Simulation summary

With LAK on r²SCAN geometries, we obtain for InAlP2 (P-4m2) with C on 6.25% of the In sites (6.8×10²⁰ cm⁻³) (ordered alloy, periodic array of neutral dopants, at the undoped r2SCAN lattice, site symmetry m, no spin-orbit coupling) (remark: not checked against measurements; another form is close in energy, and other methods may prefer it) a calculated C p in-gap level position (majority spin, mean) relative to the valence band maximum of 0.44 eV, a calculated onset of the majority-spin C p-derived gap state above the VBM of 0.39 eV, a calculated E$_{top}$(C p, majority spin, in gap) − E$_{VBM}$ of 0.48 eV, an occupation of the majority-spin C-p level between the VBM and CBM of 100 % and a localisation on C of the majority-spin C p defect level in the gap of 31 %.